{"compound": "SiHCl2 adsorbed on Si-terminated CoSi2(111) precovered with 2.7 Me-amd per nm²", "system": "1.49 nm² cell, Me-amd: N,N'-dimethylacetamidinate", "method": "RPBE//rev-vdW-DF2", "remark": "the same calculation in rev-vdW-DF2 missed its lab check on clean surfaces; the layer has a lower arrangement that the search missed; the clean surface's cell may differ in width", "change in adsorption energy from the clean surface (positive if weaker) [eV]": 0.56}
{"compound": "reactant complex of the gas-phase oxidative addition Ru(acac)2(CO) + N2H4 → Ru(acac)2(NH2)2(CO)", "system": "singlet; acac: acetylacetonate", "method": "ωB97M-V//ωB97X-D3(BJ)", "remark": "not checked against measurements", "enthalpy at 298 K relative to the separated reactants [kJ/mol]": -145.1}
{"compound": "OH-terminated α-cristobalite SiO2(101) with 4.9 single Si-OH groups per nm²", "system": "gain peak (mostly the O-H stretch of OH bonded to Hf; the lower in wavenumber of 2 such) in the infrared difference spectrum (after less before, reacting groups only, field normal to the surface, 20 cm-1 line width) of the step O-HfCl(OH)2* + H2O → O-Hf(OH)3* + HCl (earlier: HfCl4 binds at O-H and loses Cl as HCl, then H2O replaces the grafted group's Cl with OH, releasing HCl (twice)), 1.6 nm² cell", "method": "r2SCAN+rVV10", "remark": "such values missed their lab check in r2SCAN+rVV10; the product may have lower forms", "harmonic wavenumber [cm-1]": 3815}
{"compound": "gaseous Zn(CF3)", "system": "name: (trifluoromethyl)zinc", "method": "binary-encounter-Bethe (BEB) theory on Hartree-Fock orbitals with an ωB97M-V threshold", "remark": "this method missed its lab check", "peak total electron-impact ionization cross section [Å²]": 7.17}
{"compound": "reaction SiH4* → SiH3* + H* on Si-terminated IrSi(011) (axes b < a < c) precovered with 2.5 CH2CHCH2 per nm²", "system": "1.57 nm² cell", "method": "RPBE//rev-vdW-DF2", "remark": "not checked against measurements", "reaction energy (each species adsorbed separately) [eV]": -1.39}
{"compound": "amorphous GeO2", "system": "reaction Ge-O + HBr → Ge-Br + H-O of one molecule with one Ge-O bond, at one 1.75 Å bond picked for a low transition state, with the attacked Ge bonded to 4 O, and the leaving O to 2 Ge at an angle of 127° to the bond, in the product", "method": "r2SCAN+rVV10", "remark": "a learned potential made the glass", "distance from the attacked Ge to the leaving O [Å]": 2.92, "distance from the attacked Ge to the molecule's Br [Å]": 2.27, "distance from the molecule's Br to the transferred H [Å]": 3.20, "distance from the leaving O to the transferred H [Å]": 0.98}
{"compound": "C migration in bulk fcc Cu", "method": "DFT-PBEsol", "remark": "the same calculation in r2SCAN missed its lab check", "energy of the substitutional C above the most stable state of C there [eV]": 1.09, "energy of the interstitial C above the most stable state of C there [eV]": 0.00}
{"compound": "aluminum nitride", "space_group": "P63mc", "system": "cleavage fracture on a (10-10) plane decorated with Si_Al substitutional defects, wurtzite structure, 1.62 Si per nm² or 1 per 4 primitive cells of the plane, neutral cell, cut between atomic planes 1.79 Å apart, with Al and N outermost on both sides, with Si on the relaxed surface after cleaving", "method": "DFT-r2SCAN", "Bader charge of Si [e]": 3.07, "shortest Si-N distance [Å]": 1.675, "height of Si above the outermost host atom [Å]": -0.96, "magnetic moment of Si [μB]": 0.00}
{"compound": "solid Ir(cod)(C5H5)", "system": "molecular crystal, space group P21/c, 4 formula units per primitive cell, hypothetical packing copied from the Co analogue", "method": "rev-vdW-DF2", "remark": "this method missed its lab check on differences between like compounds", "change in zero-point energy on sublimation [kJ/mol]": -2.5}
{"compound": "amorphous In-Ga-Zn-O (In:Ga:Zn = 2:3:1)", "system": "In atom (bonded to 6 O; 3.57 Å from the defect) at interstitial H (charge +1; as a hydroxyl; nearest metals Ga at 2.5 Å, In at 2.6 Å, Ga at 2.7 Å, In at 2.9 Å and Ga at 2.9 Å)", "method": "HSE06 on r2SCAN geometries", "remark": "such values missed their lab check, which had only other elements; a learned potential made the glass; the sign means little, as η is near 1", "quadrupole coupling C_Q of ¹¹⁵In [MHz]": -167}
{"compound": "monoclinic zirconia", "system": "substitutional Mg impurity at the Zr site next to a substitutional N impurity at the O site, charge +2, spin 1/2, on the O site with 3 Zr at a mean 2.09 Å, about C1 symmetry, nucleus: Zr with 7 O at 2.04 to 2.47 Å, 3.54 Å from the atom with the most spin", "method": "DFT-HSE06", "remark": "the isotropic part lacks core polarization", "axial ⁹¹Zr hyperfine coupling b (A∥ = a + 2b) [MHz]": -0.96}
{"compound": "dissociation of adsorbed CH3CH(CH3)OH into adsorbed CH3CH(CH2)OH and H on Ir(111) with 1.9 preadsorbed Cp ligands per nm²", "system": "1.61 nm² cell", "method": "harmonic transition-state theory on RPBE//rev-vdW-DF2", "remark": "the layer has a lower arrangement that the search missed; may be too fast, as any rise to the separated fragments isn't counted", "log10 of the reaction probability per collision from the gas (300 °C, if the layer doesn't block it)": -17.3}
{"compound": "4H-silicon carbide", "system": "substitutional As impurity at the Si site next to a substitutional vanadium impurity at the Si site, on the hexagonal site of Si and the quasi-cubic site of Si, net spin 0 μB at charge +2 and 1 μB at charge +1", "method": "DD-r2SCAN", "remark": "the pair isn't bound at some charges; such barriers missed their lab check, and real ones can be far lower", "classical capture barrier from the configuration-coordinate curves (hole capture at charge +1) [eV]": 0.10, "Marcus capture barrier (hole capture at charge +1) [eV]": 0.09}
{"compound": "gaseous WCl5(py)", "system": "name: pentachloro(pyridine)tungsten", "method": "binary-encounter-Bethe (BEB) theory on Hartree-Fock orbitals with an ωB97M-V threshold", "remark": "not checked against measurements; its ionization threshold is unsure", "electron-impact ionization rate coefficient (Maxwellian electrons, kT = 2 eV) [m³/s]": 5.7e-16, "electron-impact ionization rate coefficient (Maxwellian electrons, kT = 3 eV) [m³/s]": 5.1e-15, "electron-impact ionization rate coefficient (Maxwellian electrons, kT = 5 eV) [m³/s]": 3.6e-14, "electron-impact ionization rate coefficient (Maxwellian electrons, kT = 10 eV) [m³/s]": 2e-13}
{"compound": "parallel bilayer of H-WTe2 on SnS2 in AbC BcB stacking", "system": "sites lettered from the bottom, anions in capitals, strained to a common lattice", "method": "HSE06 on r2SCAN+rVV10 geometries", "remark": "not checked against measurements", "theoretical band gap [eV]": 0.30}
{"compound": "monoclinic hafnium oxide", "system": "substitutional Lu impurity at the Hf site next to an interstitial Cu atom, charge -1, spin 1/2, about C1 symmetry, nucleus: O with 1 Cu at 1.96 Å, 2 Hf at 2.07 to 2.11 Å and 1 Lu at 2.22 Å, 1.96 Å from the atom with the most spin", "method": "DFT-HSE06", "remark": "this charge is never the stable one", "isotropic ¹⁷O hyperfine coupling a [MHz]": -27.3, "axial ¹⁷O hyperfine coupling b (A∥ = a + 2b) [MHz]": -12.2, "quadrupole coupling eQVzz/h of ¹⁷O [MHz]": -2.33, "field-gradient asymmetry η": 0.61, "net spin on the atom (in its Voronoi cell) [electrons]": 0.073, "net s spin on the atom (in its PAW sphere) [electrons]": 0.003}
{"compound": "SiH4 adsorbed on the C6H6-precovered, Si-terminated C54-TiSi2(111) surface (1.7 C6H6/nm²)", "system": "1.82 nm² cell", "method": "optB88-vdW//rev-vdW-DF2", "remark": "the same calculation in rev-vdW-DF2 missed its lab check on clean surfaces; a pose with a barely broken bond is lower; an adsorbed state may be short-lived", "adsorption energy (negative if bound) [eV]": -0.33}
{"compound": "magnesium oxide", "space_group": "Fm-3m", "system": "substitutional N impurity at the O site, net spin 0 μB at charge +3 and 1 μB at charge +2", "method": "DFT-HSE06", "remark": "it has rearranged away from the named sites; one charge is never the lowest (negative U)", "transition level above valence band (+3/+2) [eV]": 0.45, "transition level below conduction band (+3/+2) [eV]": 6.09}
{"compound": "Ir diffusion along the Σ5 (210)[001] symmetric tilt grain boundary in fcc Rh", "method": "DFT-PBEsol", "remark": "the same calculation in r2SCAN missed its lab check", "migration barrier of the pair of substitutional Ir and a vacancy on Rh sites (along [1-20]) [eV]": 1.49, "migration barrier of the Ir interstitial or interstitialcy (along [001]) [eV]": 1.11, "migration barrier of the Ir interstitial or interstitialcy (along [1-20]) [eV]": 1.43}
{"compound": "a shorted capacitor of polar (Pca21) Hf0.5Zr0.5O2 (001) between Si-ended CoSi2(001) electrodes", "system": "8 cation planes thick, ordered alloy, fluorite-type CoSi2 strained to fit the film, abrupt single-domain model, polarization counted from cubic fluorite, with 1/2 O removed and 1/2 F added for each outermost cation at its top interface, polarized away from the top interface, at the interface that the polarization points toward", "method": "r2SCAN+rVV10", "remark": "not checked against measurements; the electrode is strained by up to 5.1%", "areal density of contacts from the film's O to the electrode's Si [per nm²]": 7.6, "shortest length of contacts from the film's O to the electrode's Si [Å]": 1.73, "mean length of contacts from the film's O to the electrode's Si [Å]": 1.73, "areal density of contacts from the film's Hf to the electrode's Si [per nm²]": 15.1, "shortest length of contacts from the film's Hf to the electrode's Si [Å]": 2.81, "mean length of contacts from the film's Hf to the electrode's Si [Å]": 2.95}
{"compound": "amorphous In-Ga-Zn-O (In:Ga:Zn = 4:1:1)", "system": "O atom (bonded to 3 In at 2.08 to 2.13 Å), defect-free, quenched sample 7", "method": "DFT-r2SCAN", "remark": "such values missed their lab check; a learned potential made the glass", "quadrupole coupling C_Q of ¹⁷O [MHz]": 5.86, "field-gradient asymmetry η": 0.83}
{"compound": "Si vacancy near the interface of nitrided SiO2 on Si(110)", "system": "2.7 Å into the Si from interface 1, at a site bonded to 4 Si", "method": "DFT-HSE06", "remark": "one site in one model; one charge is only metastable; the defect moves or rebonds away from this site; includes a wider rearrangement of the stack; its rebonding leaves an atom further out short of a bond; this method missed its lab check; includes rebonding", "vertical level above valence band of Si (charge -1 to 0) [eV]": 0.57, "relaxation energy after the vertical transition (charge -1 to 0) [eV]": 0.74, "mass-weighted displacement ΔQ between the charge states (0/-1) [amu^½ Å]": 13.3}
{"compound": "gaseous GeMe(OMe)2", "system": "name: dimethoxo(methyl)germanium", "method": "binary-encounter-Bethe (BEB) theory on Hartree-Fock orbitals with an ωB97M-V threshold", "remark": "this method missed its lab check", "peak total electron-impact ionization cross section [Å²]": 14.4}
{"compound": "gaseous PFBr", "system": "name: bromofluorophosphorus", "method": "G0W0@ωB97X-D3(BJ)//ωB97X-D3(BJ)", "remark": "not checked against measurements", "binding energy of occupied level 1 (counted from the highest, with levels of like energy grouped) [eV]": 8.9, "binding energy of occupied level 2 (counted from the highest, with levels of like energy grouped) [eV]": 11.4, "binding energy of occupied level 3 (counted from the highest, with levels of like energy grouped) [eV]": 11.6, "binding energy of occupied level 4 (counted from the highest, with levels of like energy grouped) [eV]": 11.9, "binding energy of occupied level 5 (counted from the highest, with levels of like energy grouped) [eV]": 12.2, "binding energy of occupied level 6 (counted from the highest, with levels of like energy grouped) [eV]": 12.3}